Computed values

At the LAK on r²SCAN geometries level, an O atom (bonded to 3 In and 1 Ga; 3.00 Å from the defect) at an O vacancy with one H 2.8 Å away (charge -1; as H on metal; the missing O was bonded to 2 In, 1 Ga and 1 Zn; the metals nearest to the vacant site are In at 1.5 Å, In at 2.1 Å, Zn at 2.2 Å, Ga at 2.2 Å and Ga at 3.4 Å) in a-InGaZnO (In:Ga:Zn = 3:1:2) (remark: such values missed their lab check; a learned potential made the glass; metals trap two of the electrons, and in HSE06 such forms are almost never as stable as charge +1; the sign means little, as η is near 1) shows a ¹⁷O quadrupole coupling C_Q (eQV_zz/h) of -1.11 MHz.

According to r2SCAN, an O atom (bonded to 1 In, 1 Ga and 1 Zn; 3.41 Å from the defect) at an O vacancy holding two H (charge +2; as one H on metal and a hydroxyl; the missing O was bonded to 1 Ga and 2 Zn; nearest metals Ga at 1.9 Å, Zn at 2.0 Å, Zn at 2.5 Å, Ga at 3.3 Å and Zn at 3.4 Å) in a-InGaZnO (In:Ga:Zn = 1:1:2) (remark: such values missed their lab check; a learned potential made the glass; the sign means little, as η is near 1) has a ¹⁷O quadrupole coupling C_Q (eQV_zz/h) of 4.57 MHz and an electric field gradient asymmetry parameter of 0.98.

At the B3LYP-D4/C-PCM level, the second transition state in the aqueous cleavage of the Si-Si bond of SiF-Si at a corner of a ten-atom cage cut from silicon and capped with H, as on a (111) face (a cluster model of silicon) by HF with H3O⁺ (3 further explicit waters, etchant at 1 mol/L, its parts already together, associative path; at this point: Si-Si breaks and H transfer) shows a silicon–silicon separation along the bond to the leaving group of 3.686 Å and a modulus of the imaginary frequency ω$_{i}$ of 55 cm^-1.

According to DD-PBE0 on r²SCAN+rVV10 geometries, a perovskite BaTiO$_{3}$ supercell of 8 formula units with 1 Ti replaced by W and 1 Ba removed (lowest arrangement found, stress-free, space group R3m) (remark: not checked against measurements) has a calculated band gap of 3.3 eV.

At the CCSD(T)//ωB97X-D3(BJ) level, the gas-phase ion-pair formation e⁻ + Se(OiPr)2 → Se(OiPr)⁻ + OiPr⁺ (rearranged) + e⁻ (remark: not checked against measurements) shows a reaction threshold energy from thermochemistry at 0 K of 6.41 eV.

At the HSE06 ΔSCF on r²SCAN+rVV10 geometries level, a C atom (in C4H10AlO; bonded to 3 H and Al, and to Al of the surface) of reacted AlMe2(OiPr) (split into C4H10AlO (on Al and O) and CH3 (on Al)) on clean α-Al$_{2}$O$_{3}$(0001) (coverage 0.73 per nm²) (remark: not checked against measurements; other products may be lower) shows a ΔE$_{B}$(C 1s) relative to gaseous Me2AlOiPr (reference C bound to 3 H and Al) of 0.18 eV.

At the rev-vdW-DF2 level, the SiH$_{3}$OCH(CH$_{3}$)$_{2}$ adsorbate on a Si/Ti-terminated (131) slab of C54-type TiSi$_{2}$ (bulk axes a < b < c) (remark: this method missed its lab check on binding energies; some starts fell apart, so it may be short-lived) shows a ΔG$_{ads}$ (harmonic approximation, 200 °C, 10 Pa) of -0.55 eV, a ΔG$_{ads}$ (harmonic approximation, 300 °C, 10 Pa) of -0.26 eV and a ΔG$_{ads}$ (harmonic approximation, 400 °C, 10 Pa) of 0.02 eV.

At the LAK on r²SCAN geometries level, MgZnO$_{2}$ in space group Pmc2₁ with 3.12% Mo substitution on the Zn sublattice, 6.6×10²⁰ cm⁻³ (ordered alloy, periodic array of neutral dopants, at the undoped r2SCAN lattice, site symmetry 1, no spin-orbit coupling) (remark: the same calculation in HSE06 missed its lab check; another form is close in energy, and other methods may prefer it) shows a calculated change in E$_{g}$ with doping (host-like valence edge to host-like conduction edge) of 0.036 eV.

At the harmonic transition-state theory on r²SCAN+rVV10//rev-vdW-DF2 level, the reaction ScCp3* → Sc(cyclo[CCHCHCHCH])Cp2* + H* on Al/Sc-terminated Al3Sc(111) precovered with 6.9 H per nm² (2.03 nm² cell) (remark: the same calculation in rev-vdW-DF2 missed its lab check on clean surfaces' barriers; the surface itself rearranges; the search may have missed a lower arrangement of the layer; only an estimate, as no saddle converged; may be too fast, as any rise to the separated fragments isn't counted) shows a log10 k$_{f}$(200 °C) in s⁻¹ of 6.6, a log10 k$_{f}$(300 °C) in s⁻¹ of 7.6 and a log10 k$_{f}$(400 °C) in s⁻¹ of 8.4.

According to DD-RSH-CAM, Fe incorporated on the Zn sublattice in cubic magnesium zinc selenide (MgZn$_{7}$Se$_{8}$) (F$\bar{4}$3m, No. 216) (an ordered alloy, on the 24g site with 4 Se neighbours at a mean 2.46 Å) (remark: this method missed its lab check on levels) has a PL band width W(300 K) for electron capture by the +1 state of 0.31 eV.

According to rev-vdW-DF2, an ordered monolayer of the thiol C6H6S (R-SH → RS* + ½ H2, R = phenyl) on bare WC(0001), ending in W (3.42 molecules per nm², 1 per cell) (remark: not checked against measurements) has a Φ$_{bare}$ of 5.10 eV.

According to optB88-vdW//rev-vdW-DF2, CHCHC* ⟶ CHC* + CH* on Ru/Si-terminated RuSi(110) with the CsCl structure and an Si areal density of 14.4 per nm² (0.97 nm² cell) (remark: the same calculation in rev-vdW-DF2 missed its lab check on clean surfaces' barriers; the surface itself rearranges; an adsorbed state may be short-lived; the barrier may be far too high, as the path may not begin at the reactant's lowest pose; the products may have a lower form, or attract) has a reverse E$_{a}$ relative to isolated adsorbed products of 2.14 eV.

At the HSE06 level, Sr on Hf's site next to Sr on Hf's site in HfO2 (Pca21) (in its lowest form at each charge) (remark: the supercell may bias an open shell's anisotropy; not checked against measurements) shows a lowest principal elastic dipole moment at charge -1 and E$_{F}$ = E$_{v}$ (positive sign: defect expands the lattice) of 29.3 eV, an intermediate principal double-force moment of the defect (elastic dipole, positive = expansive), charge -1, Fermi level at the top of the valence band of 40.1 eV and a highest elastic dipole principal value for the defect with charge -1, Fermi level at the top of the valence band (expansion positive) of 47.6 eV.

At the LAK on r²SCAN geometries level, a Ga atom (bonded to 4 O; 2.70 Å from the defect) at an O vacancy (charge +2; the missing O was bonded to 3 In and 1 Ga; nearest metals In at 2.4 Å, In at 2.5 Å, Ga at 2.7 Å, In at 2.7 Å and Ga at 3.2 Å) in amorphous indium-gallium oxide (1:1 In:Ga) (remark: such values missed their lab check; a learned potential made the glass; the structure isn't a minimum in HSE06) shows a ⁷¹Ga QCC (C_Q) of 18.4 MHz.

At the r2SCAN level, cubic NiAl (nickel monoaluminide) (Pm$\bar{3}$m, No. 221) (under a constant hydrostatic pressure of 8 GPa, in tension along [100], other stresses relaxed, stress and strain counted from the hydrostatic state) (remark: past the first instability in r2SCAN) shows a transverse strain ε_[010] under an applied tensile strain of 37.5% of -10.7 %.

At the r2SCAN level, cubic SiC (carborundum) (F$\bar{4}$3m, No. 216) (in tension along [221], other stresses relaxed) shows a volume change at 1% tensile strain of 0.8 %, a volume change at 2.5% tensile strain of 2.0 %, a volume change at 5% tensile strain of 3.9 %, a volume change at 7.5% tensile strain of 5.9 %, a volume change at 10% tensile strain of 7.9 % and a volume change at 12.5% tensile strain of 9.9 %.